formula  space group  case  functional  result
BrSSb  Pnma  hole carriers  r2SCAN with spin–orbit coupling  (S²σ/τ)_max at room temperature 11 ×10¹⁰ W/(m K² s); (S²σ/τ)_max at T = 600 K 26 ×10¹⁰ W/(m K² s); (S²σ/τ)_max at T = 900 K 37 ×10¹⁰ W/(m K² s)
GeN3Ti4  P6_3/mmc  -  r²SCAN  average Ti vibrational frequency ωav 266 1/cm; average Ge vibrational frequency ωav 154 1/cm; average N vibrational frequency ωav 534 1/cm